r2SCAN gives CuSrN [C2/c] an average Bader charge of Sr of 1.44 e, an average Bader charge of Cu of 0.17 e and an average Bader charge of N of -1.61 e.

r2SCAN+rVV10 gives PuSmRb₂Te₄ [P2/m] an energy offset ΔE to the next same-spin valence band of 0.05 eV.

r2SCAN gives Mn₃Ta₂Hf [P4/mmm] a calculated E_gap of 0.00 eV.

r2SCAN gives Zr6RuCu5 [Cmmm] a density of states at the Fermi energy of 0.84 per eV per atom.

HSE06 gives MgSi₂₃ [Pm3̄n] a calculated direct gap Eg^dir of 0.14 eV, a bandgap calculated with spin–orbit coupling (SOC) of 0.12 eV and a calculated SOC-corrected minimum direct gap of 0.12 eV.

r2SCAN gives CuV₁₂Ge₃ [Pmmm] a mean atomic volume of 13.3 Å³/atom.

r2SCAN predicts that Pt₄Ni₄Mn [I4/mmm] has a plasma energy of 5.28 eV, a root-mean-square Fermi velocity of 4.33 ×10⁵ m/s, a product of resistivity and mean free path of 9.68 ×10⁻¹⁶ Ω m², a min. plasma freq. of 5.23 eV, a maximum plasma frequency of 5.38 eV and a figure of merit ρλ along the optimal transport axis of 9.13 ×10⁻¹⁶ Ω m².

r2SCAN+rVV10 predicts that C₁₃H₉FN₄O₄ [P1̄] has a F-site Vzz of 27.1 ×10²¹ V/m² and an asymmetry parameter of the electric field gradient at F of 0.19.

r2SCAN gives Al₅Ag₆ [P1] a formation energy of 0.00 eV/atom.

r2SCAN+U predicts that VNbMnO₆ [Cm] has an antiferromagnetic-to-paramagnetic transition temperature of 18 K, a T_ord (mean field) of 32 K, a θCW of 27 K, a spin wave (SW) bandwidth WSW of 5.6 meV, a maximum spin wave speed c_max of 0.40 km s⁻¹ and a slowest magnon speed of 0.17 km s⁻¹.

r2SCAN predicts that Ga3Ge [P63/mmc] has a mean atomic volume of 18.2 Å³/atom.

r2SCAN+U gives CoNiCuO₄ [Imma] a Co–O nearest-neighbor distance of 1.90 angstrom, a Cu–O nearest-neighbor distance of 1.92 angstrom and a Ni–O nearest-neighbor distance of 1.95 angstrom.

r2SCAN predicts that MnZr [Fd3̄m] has a NN Mn–Mn separation of 2.61 angstrom and a Zr–Mn nearest-neighbor distance of 2.92 angstrom.

r2SCAN+U predicts that MnKCl₂F [P4/mmm] has a 2p-projected electron count per F site in the occupied bands of 5.8 and a barycentre of the filled part of the F 2p band referenced to the valence band edge Ev of -3.53 eV.

r2SCAN predicts that GaZr₂N [R3m] has a B0 of 152 GPa.

r2SCAN+U predicts that Ni₃TlK₂F₁₂ [R3̄m] has a density of states at the Fermi energy of 0.027 per eV per atom.